Calculated properties

According to DFT (PBE), monoclinic ordered PtSi₀.₇₅Ge₀.₂₅ (Pm) (+3% biaxial strain in (001), no Poisson relaxation) has a D(E) averaged from about 0.2 eV below to about 0.2 eV above EF of 0.273 states/eV per atom, a ΔE vs. the undeformed cell of 28.06 meV per atom and an average in-plane stress (tensile positive) of 8.790 GPa.